DFT results

formula; space group; case; method; remark; result
amorphous InGaZnO_x (In/Ga/Zn molar ratio 2/1/2); -; "O atom (bonded to 4 In; 2.57 Å from the defect) at interstitial H (charge -1; as H on metal; nearest metals Ga at 1.7 Å, In at 1.9 Å, In at 3.0 Å, Ga at 3.0 Å and In at 3.2 Å)"; LAK on r2SCAN geometries; "such values missed their lab check; a learned potential made the glass; usually not the lowest form at this charge"; quadrupole coupling C_Q of ¹⁷O -1.80 MHz
gaseous diethyl ether (Et2O); -; O atom (bonded to 2 C), isolated molecule; HSE06 ΔSCF on r2SCAN+rVV10 geometries; -; "core-level O 1s binding energy (from the vacuum level, calibrated to one measured line) 538.06 eV; core-level O 1s binding-energy shift (relative to O bonded to 2 H in gaseous H2O) -1.84 eV"
substitutional Ir on the Pd site in amorphous Pd78Cu6Si16; -; mean over sites; r2SCAN meta-GGA; a learned potential made the glass; "Bader charge of Ir -0.74 e; Bader volume of Ir 18.4 Å³; magnetic moment of Ir 0.0 μB; distance from Ir to its nearest atom 2.34 Å"
a regular C-C bond with added 2 F near the interface of SiO2 on the polar faces of 4H-SiC (model 4); -; 1.1 Å into the 4H-SiC from interface 1, the Si face, (0001), of 4H-SiC against SiO2; r2SCAN meta-GGA; "one site in one model; the defect moves or rebonds away from this site; not checked against measurements"; "binding energy (positive if bound) relative to 2 separate atoms of interstitial F 7.2 Å into the 4H-SiC (Fermi level at the VBM of 4H-SiC) 5.29 eV; binding energy (positive if bound) relative to 2 separate atoms of interstitial F 7.2 Å into the 4H-SiC (Fermi level at mid-gap of 4H-SiC) 5.23 eV"
ZrO2 in space group Pca2₁ (No. 29); -; (111) film at +3% biaxial strain; DFT (PBEsol); not checked against measurements; "mean static permittivity (at fixed strain) 32.2; static permittivity normal to the film (at fixed strain) 31.2; mean optical permittivity 5.49; static permittivity along the long axis a (at fixed strain) 23.8; static permittivity along b (at fixed strain) 35.1; static permittivity along the polar axis c (at fixed strain) 37.8"
isolated Ru adatom on Co(0001) with 25% Si in the top layer; -; -; transition-state theory on RPBE; "not checked against measurements; the added element's arrangement is assumed"; "rate per path of hopping in the easiest direction (25 °C) 500000 s⁻¹; rate per path of hopping in the easiest direction (100 °C) 1.2e+07 s⁻¹; rate per path of hopping in the easiest direction (250 °C) 4.3e+08 s⁻¹; rate per path of hopping in the easiest direction (400 °C) 3.2e+09 s⁻¹"
gas-phase dissociation CoCl2(OMe2)⁺ → CoCl2⁺ + Me2O; -; -; ωB97M-V//ωB97X-D3(BJ); not checked against measurements; dissociation energy at 0 K 2.47 eV
Al(CH2CHCH2)(CH3) adsorbed on NiAl(110) exposing both Al and Ni atoms; -; -; rev-vdW-DF2; -; "net Bader charge on the adsorbate 0.35 e; work function change on adsorption (one adsorbate per 0.94 nm²) -0.58 eV; highest harmonic wavenumber of the adsorbate 3096 cm-1"
gas-phase dissociative electron attachment e⁻ + MoCpF2 → MoCpF + F⁻; -; -; B2GP-PLYP-D3(BJ)//ωB97X-D3(BJ); "not checked against measurements; a ground state's spin is unsure"; thermochemical threshold energy at 0 K 1.34 eV
nitrogen interstitial in the subsurface region of Rh(110); -; 1.6 N atoms/nm², most stable site up to 2.15 Å deep; rev-vdW-DF2; -; "vibrational frequency of N in the fixed host (lowest of three modes) 339 cm⁻¹; vibrational frequency of N in the fixed host (middle of three modes) 538 cm⁻¹; vibrational frequency of N in the fixed host (highest of three modes) 753 cm⁻¹"
chlorine-passivated germanium (001) surface with 2×1 periodicity; -; neutral As atom on Ge's site, 1.28 nm² cell; r2SCAN+rVV10; -; "mean length of the As atom's bonds to the host (in the sixth atomic layer) 2.50 Å; mean length of the As atom's bonds to the host (in the ninth atomic layer) 2.50 Å; mean length of the As atom's bonds to the host (in the top atomic layer, without that site's Cl) 2.50 Å"
N interstitial in an Ru(0001)/amorphous HfO2/Ru(0001) stack; -; 1.0 Å from the electrode's outer plane at interface 1, 10.5×10¹³ per cm²; HSE06 hybrid DFT; "one site in one model; its own relaxation would lower it; run without spin; not checked against measurements"; formation energy at the electrode's Fermi level (against N2 molecules) -1.38 eV
bare C54-phase TiSi2(001); -; reaction MoOF4 → MoF4* + O* (with further changes of bonds), 1.57 nm² cell; optB88-vdW//r2SCAN+rVV10; "not checked against measurements; a structure isn't fully relaxed; other bonds change too; the slab has a lower form"; reaction energy (from the separated reactants to the adsorbed products) -4.57 eV
(311) twin boundary in rutile TiO2; -; -; r2SCAN meta-GGA; "not checked against measurements; may depend on the cell's size"; "grain boundary energy 0.450 J/m²; excess volume per area 0.18 Å"
Ru; P63/mmc; P in an interstitial position (P_i), most stable site, P next to 6 Ru, P taken from P2 gas; r2SCAN meta-GGA; "not checked against measurements; the small cell strains the interstitial, raising its energy"; "solution energy (without zero-point energy) 2.40 eV; solution energy (with zero-point energy) 2.47 eV"
β-Si3N4(0001) slab terminated by 6.0 NH2 and 6.0 NH per square nanometer of surface; -; C atom (bonded to H, O and 2 C) of intact adsorbed AlMe2(OiPr), coverage 0.67 per nm²; HSE06 ΔSCF on r2SCAN+rVV10 geometries; not checked against measurements; core-level C 1s binding-energy shift (relative to C bonded to H, O and 2 C in gaseous AlMe2(OiPr)) -1.80 eV
Si-terminated bare CoSi2(111) surface (outermost trilayer Si-Co-Si); -; Zr atom (bonded to 4 N, and to 3 Co of the surface) of intact adsorbed Zr(NMe2)4, coverage 0.91 per nm²; r2SCAN on r2SCAN+rVV10 geometries; -; "Bader charge of Zr (ground state) 2.12 e; Bader charge of Zr (with the core hole, counting its charge) 1.78 e; adsorbate's gain of Bader electrons with the core hole (which overstates the charge transfer) 1.12"
Ni2Si; Pnma; complex of one Si atom on an Ni site and one Ni vacancy; r2SCAN meta-GGA; not checked against measurements; "migration volume (along c) 4.4 Å³; Vineyard attempt frequency (along c) 2.1 THz; magnitude of the saddle's imaginary frequency (along c) 2.7 THz"
amorphous InGaZnO_x (In/Ga/Zn molar ratio 3/1/1); -; O atom (bonded to 2 In and 2 Ga at 1.91 to 2.19 Å), defect-free, quenched sample 1; r2SCAN meta-GGA; "such values missed their lab check; a learned potential made the glass"; "quadrupole coupling C_Q of ¹⁷O -2.25 MHz; field-gradient asymmetry η 0.57"
a proton bound to O at the 180° domain wall on (100) in polar orthorhombic (Pca21) HfO2; -; with the tetragonal pattern kept and the polar layers in register, charge +1, defect at (0.25, 0.75, 0.25) of the non-polar parent's cell, 3-fold O site, one defect per 51 Å² of wall, wall moving with oxygen staying in its cation tetrahedron; LDA on r2SCAN+rVV10 geometries; "not checked against measurements; depends on the cell's width"; barrier for the same area of wall without the defect 0.316 eV
InGaZnO4; P2/m; N–Zn complex (N_O–Zn_Ga), Ga and Zn ordered in rows, charge +3, spin 1/2, on the O site with 1 Ga and 3 In at a mean 2.15 Å, about C1 symmetry, nucleus: Zn with 4 O at 1.88 to 2.07 Å, part of the defect, 2.74 Å from the atom with the most spin; r2SCAN on HSE06 geometries; -; "quadrupole coupling eQVzz/h of ⁶⁷Zn -29.1 MHz; net spin on the atom (in its Voronoi cell) 0.004 electrons"
adsorbed tantalum atom on the Si/Ta-terminated (11-20) facet of TaSi2 in the C40 structure; -; ideal cut, lowest-energy termination; r2SCAN meta-GGA; "not checked against measurements; a lower path may exist; uses lower magnetic states in which it wasn't relaxed; this ideal face wouldn't be stable in equilibrium"; "Vineyard attempt frequency (across [001]) 1.6 THz; magnitude of the saddle's imaginary frequency (across [001]) 1.6 THz"
gaseous B(GeH3)Cl2; -; -; PBE0-D3(BJ); -; "dipole moment 0.35 D; HOMO energy -8.29 eV; calculated HOMO-LUMO gap 6.15 eV; zero-point energy 77.4 kJ/mol; standard entropy at 298 K 351 J/(mol K); harmonic wavenumber of the strongest infrared band 946 cm-1"
3C-SiC (F-43m) with N on 0.926% of the C sites (4.5×10²⁰ cm⁻³); -; periodic array of neutral dopants, at the undoped r2SCAN lattice, no spin-orbit coupling; TASK on r2SCAN geometries; the same calculation in HSE06 missed its lab check; "calculated change in the band gap (undoped host with as many electrons in jellium) -0.014 eV; optical effective mass (undoped host with as many electrons in jellium) 0.308 m_e; unscreened plasma energy (undoped host with as many electrons in jellium) 1.42 eV"
O vacancy in the vicinity of the a-In3GaZn2O8/a-HfO2 interface; -; 4.3 Å into the amorphous HfO2 from interface 2, at a site bonded to 3 Hf, Fermi level at the VBM of amorphous In3GaZn2O8, against O2 molecules; HSE06 hybrid DFT; "one site in one model; not checked against measurements"; formation energy (charge 0) 6.62 eV
Ni; Fm-3m; in shear on (110) along [1-10], other stresses relaxed; DFT (PBEsol); -; "distance between the Ni-Ni neighbours that the load stretches most (at 0% shear strain) 2.450 Å; distance between the Ni-Ni neighbours that the load stretches most (at 1.4% shear strain) 2.459 Å; distance between the Ni-Ni neighbours that the load stretches most (at 3.5% shear strain) 2.473 Å; distance between the Ni-Ni neighbours that the load stretches most (at 7% shear strain) 2.500 Å; distance between the Ni-Ni neighbours that the load stretches most (at 10.5% shear strain) 2.528 Å; distance between the Ni-Ni neighbours that the load stretches most (at 14% shear strain) 2.559 Å"
gas-phase reaction SnMe(NMe2)3 → Sn(NMe2)3 + Me; -; -; PBE0-D3(BJ); -; "Sn-C distance to the leaving ligand in the reactant 2.135 Å; total Wiberg-Mayer bond order to the leaving ligand 0.85; relaxed force constant of the bond that breaks 215 N/m; Bader charge on the leaving ligand in the reactant -0.35 e; electronic dissociation energy to unrelaxed fragments 318 kJ/mol"
elementary step SiCl3N(CH3)2* → N(CH3)2* + SiCl3* on NiSi(111) with mixed Ni/Si termination; -; -; r2SCAN+rVV10//rev-vdW-DF2; not checked against measurements; reaction energy (each species adsorbed separately) -1.10 eV
Sc-substituted wurtzite AlN (50% cation-site substitution); -; (0001) film at -3% biaxial strain, one quasi-random Al24Sc24N48 cell; r2SCAN+rVV10; not checked against measurements; "static permittivity perpendicular to c (at fixed strain) 9.91; static permittivity along c (at fixed strain) 13.45"
antipolar orthorhombic (Pbca) HfO2 with Gd on 12.5% of the cation sites, Ti on 6.25% of the cation sites and compensating vacancies on 3.12% of the O sites; -; stress-free, one quasi-random Hf26Gd4Ti2O62 cell; DFT (PBEsol); not checked against measurements; "shortest edge of the pseudocubic cell 5.030 Å; middle edge of the pseudocubic cell 5.110 Å; longest edge of the pseudocubic cell 5.222 Å"
monoclinic (P21/c) Hf0.5Zr0.5O2 with Gd on 12.5% of the cation sites and compensating vacancies on 3.12% of the O sites; -; clamped to the polar phase's (001) plane at -2% biaxial strain, in its own lowest orientation, one quasi-random Hf14Zr14Gd4O62 cell; r2SCAN+rVV10; -; "mean Bader charge of Gd 2.19 e; mean Bader charge of Hf 2.70 e; mean Bader charge of Zr 2.67 e; mean Bader charge of O -1.35 e"
CH3OH adsorbed on Ir(211) precovered with 1.6 hfac per nm²; -; 1.82 nm² cell, hfac: hexafluoroacetylacetonate; rev-vdW-DF2; "this method missed its lab check on clean surfaces; the clean surface's cell may differ in width"; change in adsorption energy from the clean surface (positive if weaker) -0.44 eV